Computed values

compound, symmetry, system, theory, remark, result
Ta2WC2Si, "I4mm, No. 107", -, GGA-PBEsol, -, mean atomic volume 13.2 Å3/atom
AuPdCuSn, "I-4m2, No. 119", -, MACE-MPA-0 (machine-learned potential), -, bulk modulus B0 111 GPa
YZn3Ga4, P4/mmm, -, HSE, -, computed bandgap energy 0.00 eV
Sr2AuCu, "Amm2, No. 38", -, DFT-LDA, -, formation enthalpy -0.42 eV/atom
Ru3Rh, "Pm-3m, No. 221", -, GGA-PBEsol, -, bulk modulus B0 335 GPa
CaLa2Zn3, "P4/mmm, No. 123", -, SevenNet-0 (machine-learned potential), -, C44 17.62 GPa; polycrystalline Poisson's ratio ν (Hill average) 0.331; longitudinal wave speed cL in a polycrystal 3.445 km/s; aggregate shear-wave velocity VS 1.732 km/s; θD^el 194.8 K
TaFe4Pd, F-43m, -, HSE, -, magnetic moment 1.70 Bohr magnetons per atom
PdAl2, Fm-3m, +6.75% shear strain between [110] and [001], HSE, -, electronic density of states near the Fermi level (within about 0.2 eV) 0.326 states/eV per atom; mean carrier speed at the Fermi energy 12.22 10⁵ m/s; strain energy 11.37 meV atom⁻¹; τ_shear 3.044 GPa
TiPt4Al3, "I4/mmm, No. 139", on the lattice of TiRu4Al3, MACE-MPA-0 (machine-learned potential), without LO-TO splitting, top zone-centre optical mode 367 cm⁻¹
ordered Ta1.5Nb2.5Pt, "Amm2, No. 38", -, SCAN+rVV10, -, electronic density of states near the Fermi level (within about 0.2 eV) 0.994 states/eV per atom
MgZnPb2Br8, "C2/m, No. 12", -4.5% uniaxial strain along [010], rVV10, without LO-TO splitting, top zone-centre optical mode 230 cm⁻¹
LaBi2, Pnma, -, TASK, -, electronic density of states near the Fermi level (within about 0.4 eV) 0.438 states/eV per atom
ordered KSe0.5S0.5, "P63mc, No. 186", -, optPBE-vdW, -, orientationally averaged effective hole mass (harmonic average) 1.017 mₑ; GH 10.14 GPa; Young's modulus (Voigt–Reuss–Hill average) 25.43 GPa; highest Γ-point phonon frequency of the simulation cell 329.6 cm⁻¹; enthalpy of mixing ΔH_mix from the P63/mmc end members KS and KSe 8.845 meV atom⁻¹; polycrystalline Poisson's ratio ν (Hill average) 0.254
Sc3S, "Cmcm, No. 63", -, r²SCAN, -, mass per unit volume 3.450 g/cm3; mean nearest-neighbor separation 2.677 Å; a-axis length 3.526 Å; b lattice parameter 10.96 Å; lattice constant c 8.319 Å; average distance from the S site to its 8 nearest neighbors 2.708 Å
ZnHfN2, "P3m1, No. 156", -, HSE, -, computed bandgap energy 3.36 eV
YCu4Ga2, "I4/mmm, No. 139", -, HSE03, -, electronic density of states near the Fermi level (within about 0.2 eV) 0.261 states/eV per atom
La2RhGe, "Amm2, No. 38", -, HSE, -, mean atomic volume 25.3 Å3/atom
ZrAgAl, "P-6m2, No. 187", -1.5% uniaxial strain along [0001], DFT-LDA, -, electronic density of states near the Fermi level (within about 0.2 eV) 0.738 states/eV per atom; mean carrier speed at the Fermi energy 3.451 10⁵ m/s
AgIrS2, "P-3m1, No. 164", -, GAM, -, electron effective mass 0.27 mₑ
Cs2Mg2PAs, "P4mm, No. 99", -, PET-MAD-S 1.6 (machine-learned potential), -, formation enthalpy -0.81 eV/atom
InGeS3, P-31m, -, r2SCAN+D3(BJ), -, mass per unit volume 4.140 g/cm3; mean nearest-neighbor separation 2.313 Å; a-axis length 6.345 Å; lattice constant c 6.527 Å; average distance from the S site to its first coordination shell 2.237 Å
V4CN3, "Pmm2, No. 25", on the lattice of Ta4CN3, PBEsol+DMFT, -, maximum dynamically screened moment of a d shell in the paramagnetic state 0.292 Bohr magnetons; largest equal-time local magnetic moment of any d shell 1.762 Bohr magnetons; quasiparticle mass enhancement 1.399
ordered Si0.5Sn0.5, "P63mc, No. 186", at 2 GPa, PET-MAD-S 1.6+D3(BJ) (machine-learned potential), -, "isotropic average of the lattice thermal conductivity tensor at 300 K 49.86 W/m-K; κL (⊥ c, 300 K) 48.79 W/m-K; c-axis lattice thermal conductivity at 300 K 52.01 W/m-K; isotopically pure lattice thermal conductivity κ_pure at 300 K, averaged over x, y and z 57.72 W/m-K"
AgInGeSe4, "I-4, No. 82", +1.5% uniaxial strain along [001], r²SCAN, without LO-TO splitting, top zone-centre optical mode 272 cm⁻¹